Task: estimate the r2SCAN result for Cu5F8La [I-4m2, #119].
Answer: mean electron effective mass 1.17 m_e

Q: What does HISS give for Sr2CaLaIr [P4/mmm]?
A: The density of states within about 0.2 eV of the Fermi level is 0.591 states/eV per atom.

Q: What does MACE-MPA-0 (machine-learned potential) give for S3SeSnZr [Cm, #8] (remark: doubtful: it includes the strain energy of another functional's geometry)?
A: The formation energy is -0.89 eV/atom.

Q: What does LDA give for CdF6He2Ti [Fm-3m, #225] (remark: doubtful)?
A: The hole mass (harmonic mean over directions) is 0.988 m_e.

Task: estimate the MS-PBEl result for AlGa2Ge2IrSc3 [Amm2, #38].
Answer: volume 17.5 Å³/atom

Q: What does PET-OMat-S (machine-learned potential) give for AuMgRuZr [P4mm, #99]?
A: The shear modulus (Hill average) is 44.27 GPa, the Young's modulus (Hill average) is 117.6 GPa, the elastic constant C11 is 172.6 GPa, the elastic constant C12 is 93.23 GPa, the elastic constant C13 is 95.67 GPa and the elastic constant C33 is 126.8 GPa.

Q: What does HSE06 give for RhPt3 [Pm-3m] (remark: doubtful)?
A: The mean Fermi velocity is 3.881 10⁵ m/s.

Q: What does r2SCAN give for cubic Laves phase Pd2Sr?
A: The electron-phonon coupling constant λ is 0.138 and the electrons' mean free path at 300 K is 23.25 nm.